First-principles data

| crystal | symmetry | system | theory | remark | result | expt. |
|---|---|---|---|---|---|---|
| monoclinic PbSe<sub>2</sub>O<sub>5</sub> | P2<sub>1</sub>/c | -1.5% axial strain along [010] at fixed cross-section | PBE | - | theoretical bandgap energy 3.15 eV | - |
| tetragonal La<sub>6</sub>CdInC<sub>2</sub> (lanthanum cadmium indium carbide) | P4/mmm | under biaxial strain of +1.6% in the (110) plane | PBEsol | - | theoretical bandgap energy 0.00 eV | - |
| Co<sub>7</sub>Nb<sub>6</sub> μ phase | - | under biaxial strain of +2% in the (0001) plane | PBEsol | - | strain perpendicular to the (0001) plane -1.436 % | - |
| orthorhombic ordered PbS<sub>0.4</sub>Se<sub>0.4</sub>Te<sub>0.2</sub> | Amm2 | - | PBE0 | - | theoretical bandgap energy 1.25 eV | - |
| AuAgIn | R3m | - | PET-OMAD-S (machine-learned potential) | - | heat of formation -0.01 eV per atom | - |
| tetragonal PbTiO3 | P4mm | +1.6% uniaxial strain along [110] | r²SCAN | - | lowest zone-center optical phonon frequency (negative if imaginary) 86.07 cm^-1 | - |
| hexagonal LiO | P6<sub>3</sub>/mmc | +1% axial strain along [11-20] at fixed cross-section | PBEsol | doubtful | direction-averaged hole mass m<sub>h</sub> (harmonic mean) 2.691 m_0 | - |
| Au3Cu5In8 | P-3m1 | - | r²SCAN | - | density of electronic states g(E) within roughly 0.4 eV on either side of the Fermi level 0.390 states/eV per atom | - |
| hexagonal VSiC<sub>2</sub> | P6<sub>3</sub>mc | - | PET-MAD-S 1.6 (machine-learned potential) | - | mean atomic volume 10.9 Å³/atom | - |
| monoclinic AlIn<sub>5</sub>N<sub>3</sub>Sb<sub>3</sub> | Pm | - | PET-OMAD-S (machine-learned potential) | - | lowest zone-center optical phonon frequency (negative if imaginary) -26.41 cm^-1 | - |
| Zn2SSe | P63mc | +2% biaxial strain in the (0001) plane | Stillinger-Weber (force field) | - | lowest zone-center optical phonon frequency (negative if imaginary) 60.67 cm^-1 | - |
| pseudobrookite-type Ti<sub>2</sub>MgO<sub>5</sub> | - | under biaxial strain of +2% in the (001) plane, other dimensions fixed | GFN1-xTB (tight binding) | - | strain-induced change in total energy 7.463 meV/atom; avg. in-plane stress (+ = tension) 5.716 GPa | - |
| wurtzite ZnO | P63mc | -2% uniaxial strain along [1-100] | HSE06@PBE | - | theoretical min. direct gap 2.646 eV | unstrained ZnO (P63mc): band gap 3.37 eV (300 K) |
| orthorhombic MnS (manganese sulfide) | Cmc2<sub>1</sub> | uniaxial strain ε = -2.25% along [100] | PBE | - | lattice constant a 3.813 angstrom; b lattice parameter 6.694 angstrom; c 6.436 angstrom; theoretical density 3.518 g/cm³; mean NN distance 2.364 angstrom; shortest bond length from S to its first coordination sphere 2.364 angstrom | unstrained MnS (alabandite, Fm-3m): density 4.0546 g/cm³ (X-ray) |
| B2 GaNi | Pm-3m | - | PBEsol | - | bulk modulus B 180 GPa | - |
| rhombohedral GaInNAs | R3m | - | PBE | - | heat of formation -0.07 eV per atom | - |